Computed values

aluminum nitride (AlN), Mg–B defect pair (Mg_Al–B_Al), charge +1, spin 1, about Cs symmetry, nucleus: N with 3 Al at 1.91 Å and 1 Mg at 2.35 Å, 5.21 Å from the atom with the most spin; r2SCAN on HSE06 geometries (remark: in a test radical the isotropic part was over 25% off the all-electron value); a_iso(¹⁴N) 16.1 MHz; ¹⁴N anisotropic hyperfine constant b (A∥ = a + 2b) 13.8 MHz
polar Pca2₁ HfO2 containing Sc on 12.5% of cation sites together with compensating O-site vacancies on 3.12% of O sites, -2% biaxial strain relative to the polar phase's (111) plane, lowest-energy orientation for this phase, one Hf28Sc4O62 SQS cell; HSE06 on r2SCAN+rVV10 geometries (remark: not checked against measurements); computed electronic band gap (counting any defect levels) 5.5 eV
monoclinic hafnium oxide (P21/c, monoclinic), Si–C defect pair (Si_Hf–C_O), charge -1, spin 1/2, on the O site with 4 Hf at a mean 2.20 Å, about C1 symmetry, nucleus: Hf with 6 O at 2.03 to 2.26 Å and 1 C at 2.38 Å, 2.38 Å from the atom with the most spin; HSE (remark: this charge is never the stable one; the isotropic part lacks core polarization); isotropic hyperfine coupling constant of ¹⁷⁷Hf 85.8 MHz; axial part (A∥ − A_iso)/2 of the ¹⁷⁷Hf hyperfine tensor 10.0 MHz
the gas-phase reaction WCl5 + cyclo[OSiH2OSiH2OSiH2OSiH2] → W(OSiH2OSiH2OSiH2OSiH2Cl)Cl4, second reactant: a molecular model of a siloxane ring of four Si; surface modeled: silica; ωB97X-D3(BJ) (remark: the new group bends back onto the metal, which a surface may not allow); W···Cl separation in the product after cleavage of this bond 5.06 Å; residual W···Cl Mayer bond order in the product after cleavage of that bond 0.00; distance between the newly bonded W and O atoms in the product 1.83 Å; Mayer bond order of the new W-O bond in the product 1.19; distance between the newly bonded Si and Cl atoms in the product 2.05 Å; Mayer bond order of the new Si-Cl bond in the product 1.15